Simulation summary

compound; case; method; remark; spin density integrated over the atom's Voronoi cell [electrons]
Si-I; Hfᵢ defect, charge +2, spin 1, about C3v symmetry, nucleus: Hf with 10 Si at 2.52 to 2.85 Å, part of the defect and with the most spin; DD-PBE0 on HSE06 geometries; the ground state is unsure; 0.508
4H-SiC; F(C) defect, 4H polytype, charge 0, spin 1/2, on the quasi-cubic site of C, about Cs symmetry, nucleus: Si with 4 C at 1.89 to 1.90 Å, 2.65 Å from the atom with the most spin, mean of 2 alike; DD-PBE0 on HSE06 geometries; -; 0.064